{"compound": "ordered Ba₁.₅Sr₀.₅GeTe₄", "space_group": "Pm", "method": "r2SCAN", "remark": "without LO-TO splitting", "highest phonon wavenumber at q = 0 (without LO–TO splitting) [1/cm]": 238}
{"compound": "GeBi₂STe₃", "space_group": "R3m", "method": "rVV10", "remark": "without LO-TO splitting", "highest phonon wavenumber at q = 0 (without LO–TO splitting) [1/cm]": 193}
{"compound": "La2Al2TeSe3", "space_group": "Pm", "method": "r2SCAN", "remark": "without LO-TO splitting", "highest phonon wavenumber at q = 0 (without LO–TO splitting) [1/cm]": 319}
{"compound": "BSe", "space_group": "R3̄m", "system": "+0.8% equibiaxial strain in (0001)", "method": "rev-vdW-DF2", "remark": "without LO-TO splitting", "highest phonon wavenumber at q = 0 (without LO–TO splitting) [1/cm]": 1027}